Calculated properties

TaMoNiB2 (space group Imm2, #44)
functional: r²SCAN
compression modulus: 302 GPa

Mn2Fe3Si (space group P4/nmm)
functional: r²SCAN
r2SCAN work of adhesion to Zn(0001): 2.08 J/m²